{"compound": "AlCsSi", "space_group": "P-6m2", "method": "GAM", "direction-averaged hole mass mh (harmonic mean) [mₑ]": 0.630, "polycrystalline shear modulus in the Voigt-Reuss-Hill approximation [GPa]": 20.84, "Young's modulus (Voigt–Reuss–Hill average) [GPa]": 50.99, "elastic stiffness coefficient c11 [GPa]": 91.51, "elastic stiffness coefficient c12 [GPa]": 26.44}
{"compound": "ordered LiGaS1.5Se0.5", "space_group": "C2", "method": "PBEsol", "static εr": 8.1}
{"compound": "Ca4AsS2Cl", "space_group": "I4/mmm", "method": "WC", "direction-averaged hole mass mh (harmonic mean) [mₑ]": 0.479}
{"compound": "Ga5AlN3P3", "space_group": "Cm", "method": "HSE06+D3(BJ)", "enthalpy of formation [eV/atom]": -0.34}
{"compound": "PtNi", "space_group": "R-3m", "system": "+1% biaxial strain in the (11-20) plane", "method": "SevenNet-l3i5 (machine-learned potential)", "remark": "without LO-TO splitting", "highest-frequency Γ mode without LO–TO splitting [cm^-1]": 255}
{"compound": "Zn4CaSeTe4", "space_group": "Imm2", "method": "PET-MAD-S 1.6+D3(BJ) (machine-learned potential)", "remark": "without LO-TO splitting", "highest-frequency Γ mode without LO–TO splitting [cm^-1]": 267}
{"compound": "CuNi2Ru", "space_group": "P-6m2", "method": "r2SCAN", "unit cell dimension a [Å]": 2.575, "unit cell dimension c [Å]": 8.109, "D_calc [g/cm3]": 10.06, "average nearest-neighbor distance [Å]": 2.510, "shortest Ru–X distance (X in the first shell) [Å]": 2.521, "maximum distance from Ru to its first-shell neighbors [Å]": 2.575}
{"compound": "Al2InAs3", "space_group": "Imm2", "method": "PET-MAD-S 1.6 (machine-learned potential)", "lowest optical-branch frequency at the BZ center (negative for an imaginary mode) [cm^-1]": 70.71, "isotropic average of the lattice thermal conductivity tensor at 300 K [W/(m K)]": 25.41, "directionally averaged lattice thermal conductivity at 300 K without isotope scattering [W/(m K)]": 25.47}
{"compound": "ZnKSO4F", "space_group": "C2/c", "method": "r2SCAN", "cell volume per atom [A^3/atom]": 13.0}
{"compound": "ZnNiLa2", "space_group": "Amm2", "system": "+1.5% biaxial strain parallel to (001)", "method": "r2SCAN", "unit cell dimension a [Å]": 4.631, "b [Å]": 3.979, "unit cell dimension c [Å]": 11.21, "D_calc [g/cm3]": 6.461, "average nearest-neighbor distance [Å]": 2.787, "shortest Ni–X distance (X in the first shell) [Å]": 2.647}
{"compound": "ordered VCoSi0.25Ge0.75", "space_group": "P-43m", "system": "at a pressure of 8 GPa", "method": "PBEsol", "remark": "without LO-TO splitting", "highest-frequency Γ mode without LO–TO splitting [cm^-1]": 409}
{"compound": "ordered In0.5Al0.5Se", "space_group": "Cc", "method": "SevenNet-l3i5 (machine-learned potential)", "K0 [GPa]": 21}
{"compound": "ordered Hf0.25Zr0.25Ti0.5N", "space_group": "Pmmm", "method": "r2SCAN", "cell volume per atom [A^3/atom]": 10.8}
{"compound": "ordered HgSe0.5S0.5", "space_group": "P-4m2", "method": "AM05", "remark": "doubtful: it includes the strain energy of another functional's geometry", "alloy formation enthalpy from the F-43m parent compounds HgSe and HgS [meV/atom]": 5.101}
{"compound": "ScAl4As5", "space_group": "I-4", "method": "PBEsol", "cell volume per atom [A^3/atom]": 23.8}
{"compound": "CuMoNbZr", "space_group": "F-43m", "system": "at the lattice parameters of ZrNbMoIr", "method": "PBEsol", "electronic density of states near the Fermi level (within about 0.2 eV) [states/eV per atom]": 0.876, "average Fermi velocity [10⁵ m/s]": 3.775, "direction-averaged Drude plasma frequency [eV]": 4.701, "direction-averaged ρλ [10⁻¹⁶ Ω m²]": 9.596}
{"compound": "WPtAgAl", "space_group": "F-43m", "method": "PBEsol", "K0 [GPa]": 206}
{"compound": "rhombohedral aluminum carbide", "space_group": "R-3m", "system": "uniaxially strained by +2.4% along [11-20], zero transverse strain", "method": "r2SCAN", "strain energy Es [meV/atom]": 6.771, "uniaxial stress (tension positive) [GPa]": 7.803}
{"compound": "TiCu3", "space_group": "Pmmn", "system": "-0.5% uniaxial strain along [100]", "method": "r2SCAN", "remark": "without LO-TO splitting", "highest-frequency Γ mode without LO–TO splitting [cm^-1]": 276}
{"compound": "Au2Sc2SeS3", "space_group": "Cm", "method": "LDA", "electron band mass [mₑ]": 1.05}
{"compound": "AlNi5", "space_group": "Cmmm", "system": "-1.5% [001] uniaxial strain", "method": "r2SCAN", "electronic density of states near the Fermi level (within about 0.2 eV) [states/eV per atom]": 0.756, "spin polarization near EF [%]": -51.99, "largest local magnetic moment (spin contribution) [Bohr magnetons]": 0.526, "strain energy Es [meV/atom]": 1.172, "uniaxial stress (tension positive) [GPa]": -2.165}
{"compound": "TiTaN2", "space_group": "Pmma", "system": "at the lattice parameters of TaMoN2", "method": "PBEsol", "electronic density of states near the Fermi level (within about 0.2 eV) [states/eV per atom]": 0.455}
{"compound": "LaCuSn3", "space_group": "I4mm", "method": "revTPSS", "cell volume per atom [A^3/atom]": 24.4}
{"compound": "WGe", "space_group": "P213", "system": "-3% [111] uniaxial strain", "method": "PBEsol", "cell volume per atom [A^3/atom]": 15.0}
{"compound": "ZrTiMn4", "space_group": "F-43m", "method": "PBEsol+SOC", "total magnetic moment per atom [μB per atom]": 0.41}
{"compound": "ZnCuSr2", "space_group": "R3m", "system": "+3.6% [11-20] uniaxial strain", "method": "HSEsol", "theoretical energy band gap [eV]": 0.00}
{"compound": "MnCo", "space_group": "P4/mmm", "method": "PBEsol+DMFT", "largest screened d-shell local moment in the paramagnetic phase [Bohr magnetons]": 1.017, "largest instantaneous d-electron local moment [Bohr magnetons]": 2.261, "QP mass enhancement": 2.101}
{"compound": "ordered Hf0.75Zr0.25", "space_group": "Cmmm", "method": "r²SCAN+rVV10", "remark": "doubtful: it includes the strain energy of another functional's geometry", "enthalpy of formation [eV/atom]": 0.08}
{"compound": "PtHf2S3Se3", "space_group": "P3m1", "method": "rVV10", "elastic stiffness coefficient c33 [GPa]": 42.49, "elastic stiffness coefficient c44 [GPa]": 14.23, "Poisson's ratio (Voigt–Reuss–Hill average)": 0.232, "direction-averaged hole mass mh (harmonic mean) [mₑ]": 0.265}
{"compound": "Al2Mg2Se3Te2", "space_group": "P-3m1", "method": "rev-vdW-DF2", "lowest optical-branch frequency at the BZ center (negative for an imaginary mode) [cm^-1]": 30.09, "isotropic average of the lattice thermal conductivity tensor at 300 K [W/(m K)]": 3.060, "κL perpendicular to c at 300 K [W/(m K)]": 4.199, "phonon thermal conductivity along the c-axis at 300 K [W/(m K)]": 0.782, "directionally averaged lattice thermal conductivity at 300 K without isotope scattering [W/(m K)]": 3.130}
{"compound": "ordered VTa0.5Nb0.5C2", "space_group": "P2/m", "method": "PBEsol", "K0 [GPa]": 322}
{"compound": "GaInSb", "space_group": "P63/mmc", "method": "rSCAN", "theoretical energy band gap [eV]": 0.00}